DFT results

* CoSe (P6_3/mmc, hexagonal), at p = 2 GPa: PBEsol relative change in volume ΔV/V_0 -1.223 %
* AlIn2YN4 (I4/mmm, tetragonal), at p = 2 GPa: PBE relative change in volume ΔV/V_0 -1.179 %
* BaZr3O6 (R32), at 5 GPa: PBEsol relative change in volume ΔV/V_0 -3.175 %
* InGaSSe (P-6m2), at 4 GPa: PBE+D3(BJ) relative change in volume ΔV/V_0 -9.034 %
* 2H-SnS2 (P-3m1), at 4.5 GPa: PBE+D3(BJ) relative change in volume ΔV/V_0 -9.703 %
* AlB2-type TiB2, at p = 12 GPa: PBEsol relative change in volume ΔV/V_0 -4.118 %
* Al4NPAs2 (R3m, rhombohedral), at p = 6 GPa: r2SCAN relative change in volume ΔV/V_0 -5.630 %
* ZrHf (P-6m2, hexagonal), at p = 6 GPa: PBEsol relative change in volume ΔV/V_0 -5.049 %